| crystal | space group | theory | remark | ΔH_f [eV atom⁻¹] |
|---|---|---|---|---|
| HfSn4S10 | C2/m | r²SCAN+rVV10+SOC | doubtful: it includes the strain energy of another functional's geometry | -0.83 |
| Ga3AlIn2Sb6 | No. 1 | MACE-MPA-0 (machine-learned potential) | - | -0.15 |
| Sn2Ge2SeTe3 | No. 160 | HSE06 | doubtful: it includes the strain energy of another functional's geometry | -0.18 |
| InCsI2 | No. 166 | PET-MAD-S 1.6 (machine-learned potential) | - | -1.24 |
| PtPdRh8 | No. 83 | optB88-vdW | doubtful: it includes the strain energy of another functional's geometry | 0.03 |
| Ti3TaSi2Ge2 | No. 47 | PBEsol | - | -0.47 |
| Na2Cu2ZrSe4 | C2/m | rev-vdW-DF2 | doubtful: it includes the strain energy of another functional's geometry | -0.93 |
| SrBa2SO6 | No. 225 | r2SCAN | - | -2.37 |
| Cu5Mg | R32 | r2SCAN | - | 0.00 |
| Rh3P3I5Cl | No. 157 | HSE06+D3(BJ) | - | -0.68 |
| CdMg2BN3 | No. 194 | PET-OMat-S (machine-learned potential) | - | -0.56 |
| Al2NbTi | No. 31 | AM05 | doubtful: it includes the strain energy of another functional's geometry | -0.32 |